Computed values

With PBEsol ΔSCF on HSE06 geometries, we obtain for an O atom (bonded to 2 Si at 1.62 to 1.69 Å with an angle of 126°; 3.2 Å from the defect's centre; 0.9 Å into the amorphous SiO2 from the interface) at a Si dangling bond (backed by two Si and one Ge) (charge -1; 0.6 Å into the Si0.75Ge0.25 from the interface) in a stack of SiO2 on Si0.75Ge0.25(110) strained to Si (remark: atoms' shifts narrowly missed their lab check; one small model of the interface) a core-level O 1s binding-energy shift (relative to the same atom without the defect) of -0.50 eV, an initial-state part of the O 1s shift (relative to the same atom without the defect) of -0.47 eV and a final-state (screening) part of the O 1s shift (relative to the same atom without the defect) of -0.03 eV.
Calculations on Pca2₁ ZrO₂ with 6.25% Ni on cation sites, compensated by vacancies on 3.12% of O sites (zero external stress, random alloy modelled by one Zr₃₀Ni₂O₆₂ SQS) with GGA-PBEsol (remark: not checked against measurements) yield a mean optical permittivity of 5.54.
With HSE06 (partly with r²SCAN force constants) + T-matrix and Boltzmann transport, we obtain for a substitutional Br impurity at the C site in 4H-silicon carbide (4H, hex. C site, net charge +3, 1E+20 defects/cc, excl. free-carrier scattering, orientation avg.) (remark: the same calculation in r2SCAN missed its lab check on dopants that give free carriers; the defect's scattering is probably a little low; from a small supercell, whose images affect the defect strongly) a lattice thermal conductivity at 200 K of 277 W/(m K), a lattice thermal conductivity at 400 K of 129 W/(m K) and a lattice thermal conductivity at 600 K of 89.6 W/(m K).
Calculations on an O atom (of a hydroxyl; neighbours Ga at 2.05 Å (which has 5 O), In at 2.28 Å (5 O), In at 2.34 Å (6 O); H at 0.991 Å; 0.99 Å from the defect) at interstitial H (charge +1; as a hydroxyl; nearest metals Ga at 2.4 Å, Zn at 2.6 Å, In at 2.6 Å, Ga at 2.7 Å and Zn at 2.9 Å) in amorphous In-Ga-Zn-O (In:Ga:Zn = 1:3:2) (1 eV smearing, energy calibration from the experimental ZnO peak position) with LAK with a full core hole on r²SCAN geometries (remark: such values missed their lab check; a learned potential made the glass) yield an onset of the O K-edge absorption (where the cross-section reaches 0.25 Mb) of 533.49 eV, a centroid of the O K-edge absorption (over 528 to 548 eV) of 539.40 eV, a peak energy of the O K-edge absorption (1st of 3 peaks) of 536.6 eV, a peak energy of the O K-edge absorption (2nd of 3 peaks) of 538.9 eV and a peak energy of the O K-edge absorption (3rd of 3 peaks) of 541.8 eV.
Calculations on a Ga atom (neighbours O at 1.92, 1.94, 1.99 and 1.99 Å; H at 1.66 Å; nearest metal Zn at 2.71 Å; 1.66 Å from the defect) at an O vacancy holding one H (charge -1; as H on metal; the missing O was bonded to 1 In, 1 Ga and 2 Zn; nearest metals Zn at 1.7 Å, Ga at 2.0 Å, Zn at 2.3 Å, In at 2.5 Å and Zn at 3.2 Å) in InGaZnO₄ in a low-density amorphous state at 4.75 g/cm³ with r²SCAN (remark: not checked against measurements; a learned potential made the glass; it may ionize in a larger cell; metals trap two of the electrons, and in HSE06 such forms are almost never as stable as charge +1; without the cell's charged background, about 0.2 eV higher per unit of positive charge; with the core hole its sign may differ) yield an initial-state Ga 1s binding-energy shift (relative to its element's mean in the defect-free film) of 0.12 eV and an initial-state Ga 1s binding-energy shift (relative to the same atom without the defect) of -0.21 eV.
Calculations on the reaction BH3(g) → BH2* + H* (dissociative adsorption) at the two atoms of one dimer (bare Si and bare Si) on otherwise Cl-saturated Si(001)(2×1) (A = 2.36 nm² per surface cell) with r²SCAN+rVV10 (remark: not checked against measurements) yield a reaction energy (from the separated reactants to the product) of -2.33 eV.
With HISS, we obtain for a Ga dangling bond (backed by three N) with Si in place of the Ga near the interface of Si3N4 on the polar faces of GaN (depth 0.6 Å in the GaN, Ga-polar (0001) face against Si₃N₄, interface 1) (remark: one site in one model; the defect moves or rebonds away from this site; a nearby site is lower; its depth differs with its charge; the same calculation in HSE06 missed its lab check) a transition level above valence band of GaN (+2/+1) of 2.42 eV.
With harmonic transition-state theory on optB88-vdW//rev-vdW-DF2, we obtain for CH₃N(CH₃)CHC(CH₂)O* → CH₃N(CH₂)CHC(CH₂)O* + H* on Cu(111) (remark: the same calculation in rev-vdW-DF2 missed its lab check on barriers) a log10 of the forward rate constant in s⁻¹ (200 °C) of 5.3, a log10 of the forward rate constant in s⁻¹ (300 °C) of 6.6, a log10 of the forward rate constant in s⁻¹ (400 °C) of 7.6 and a log10 of the backward rate constant in s⁻¹ (300 °C, per site at unit coverages) of 10.6.
Calculations on the reaction O(surface) + 2 HCl(g) → 2 Cl(surface) + H2O(g) on initially bare bixbyite Y2O3(111), after replacing 1.5 O per nm² by 2 Cl each (1.94 nm² cell) with rev-vdW-DF2//r²SCAN+rVV10 (remark: not checked against measurements) yield a mean reaction energy (from zero up to this coverage) of -3.43 eV and a mean reaction energy (from 0.5 per nm² up to this coverage) of -3.37 eV.
Calculations on the etch reaction Ru(s) + 5 CO(g) → Ru(CO)5(g) of Ru bulk (P63/mmc) with r²SCAN+rVV10 yield an overall reaction energy per atom removed of -3.63 eV.
Calculations on P42/mnm SnO₂ with [Mo_Sn] = 1.1×10²¹ cm⁻³ (4.17% of Sn sites) (neutral dopants arranged periodically, fixed undoped r2SCAN cell, without spin-orbit interaction) with TASK on r²SCAN geometries (remark: not checked against measurements) yield a dopant scattering potential for electrons (rms matrix element times cell volume, between states 0.65 Å⁻¹ apart and 1.50 eV from the band edge) of 57 eV Å³.
Calculations on the Al vacancy in aluminum nitride (charge 0, spin 3/2, about C3v symmetry, nucleus: Al with 4 N at 1.89 to 1.91 Å, 5.94 Å from the atom with the most spin) with PBEsol on HSE06 geometries yield a quadrupole coupling eQVzz/h of ²⁷Al of 2.66 MHz and a net spin on the atom (in its Voronoi cell) of 0.000 electrons.